Calculated properties

compound, symmetry, system, theory, remark, result
CuInHf2O6, R3, "neutral Hf vacancy (site 1 of 2), 40-atom cell", r2SCAN+D3(BJ), -, average outward displacement of the defect's nearest neighbors 0.217 Å; largest displacement of a host atom 0.855 Å
Y2CuGa intermetallic, "P4/mmm, #123", "(110)-oriented surface, 7.3 Å thick", r2SCAN, -, mean nearest-neighbour (NN) spacing 2.956 Å; vertical distance between the film's topmost and bottommost nuclei 4.958 Å; shortest interatomic distance 2.782 Å
Mn2Pt6Ni intermetallic, "Fmmm, #69", -, PBEsol, not the ground state, atomic volume 14 Å³/atom
ScHf3Al8 intermetallic, "P3m1, #156", -, HSE06, -, DOS within ~0.4 eV of EF 0.315 states/eV per atom
CaYPt2 intermetallic, "P4/mmm, #123", "(110)-oriented surface, 4.9 Å thick", MS-PBEl, -, calculated bandgap 0.0 eV
ullmannite-type IrSbS, -, "(001)-oriented surface, 12.1 Å thick", HSE06, -, mean nearest-neighbour (NN) spacing 2.408 Å; vertical distance between the film's topmost and bottommost nuclei 10.63 Å; shortest interatomic distance 2.243 Å
Zr6MoRh intermetallic, "I4/mmm, #139", "(100)-oriented surface, 11.6 Å thick", HISS, -, DOS within ~0.2 eV of EF 0.849 states/eV per atom
Y2Zr2O7 (yttrium zirconium oxide), "C2/m, #12", "(010)-oriented surface, 4.7 Å thick", HSE12, -, calculated bandgap 5.0 eV
K4PdP2S8, "P-1, #2", "Te_S (site 4 of 4), substituted fraction x = 1/16", MACE-MPA-0 (machine-learned potential), -, substitution energy 0.7 eV
rock-salt LaSb, "Fm-3m, #225", -, HSE06, -, DOS within ~0.4 eV of EF 0.084 states/eV per atom
Pd3In intermetallic, "P63/mmc, #194", -, OFR2, -, DOS within ~0.2 eV of EF 0.811 states/eV per atom
D1a WNi4, -, "(101)-oriented surface, 6.0 Å thick", r2SCAN+rVV10, -, surface formation energy 3.5 J/m^2
W3S2 (tungsten sulfide), "I4/mmm, #139", -, GFN1-xTB (tight binding), -, DOS within ~0.4 eV of EF 0.721 states/eV per atom
Ti3VN4, Cmmm, "Mn substituting for V, 1 in 4", r2SCAN, -, spin polarisation near the Fermi level -2.33 %; total spin magnetic moment of the cell 7.171 Bohr magnetons; max. atomic spin moment ms 3.910 Bohr magnetons
Cu3AsS4, I-42m, -, r2SCAN+rVV10, -, DOS within ~0.4 eV of EF 0.171 states/eV per atom
TlCrO2Cl2, "Pmm2, #25", -, r2SCAN+rVV10, -, unit-cell parameter a 3.392 Å; unit cell dimension b 3.951 Å; lattice parameter c 8.124 Å
Ir4As4TeSe3, R3, -, HLE16, -, mean electronic dielectric constant ε∞ 19.95; onset of the high-absorption region (α ≥ 10/μm) 1.563 eV; reflectivity at 589 nm 54.23 %; optical constant n at 589 nm 5.506; Im(ñ) at 589 nm 2.406; optical constant n at 193 nm 1.625
Pd3CuGa2 intermetallic, "P4/mmm, #123", "Pt_Cu, substituted fraction x = 1/4", r2SCAN, -, substitution energy 0.1 eV
RuAsO4, I41md, "neutral As vacancy, 24-atom cell, from the pure elements", PBEsol, -, formation energy 2.7 eV
LaCoN3 (lanthanum cobalt nitride), "C2/m, #12", "(010)-oriented surface, 4.0 Å thick", r2SCAN, -, electron affinity (EA) 2.4 eV
Mg2Cr2O7, -, "(110) film, about 15 Å thick (on the ordered crystal's own axes)", r2SCAN, -, max. atomic spin moment ms 1.474 Bohr magnetons
Hf4IrCo3 intermetallic, "R-3m, #166", "Co_Ir[0], supercell size: 32 atoms", PBEsol, -, DOS within ~0.4 eV of EF 0.925 states/eV per atom; spin polarisation near the Fermi level -7.35 %; total spin magnetic moment of the cell 9.896 Bohr magnetons; max. atomic spin moment ms 0.992 Bohr magnetons
MgLaNi2Ga2 intermetallic, "P-3m1, #164", "Mg_Ni[0], supercell size: 24 atoms", PBEsol, -, DOS within ~0.4 eV of EF 0.637 states/eV per atom
rock-salt InSe, "Fm-3m, #225", "Ca_In, substituted fraction x = 1/16", r2SCAN, -, unit-cell parameter a 5.873 Å; avg. dopant–NN distance (6 neighbors) 2.919 Å; ΔV_atom/V_atom 0.450 %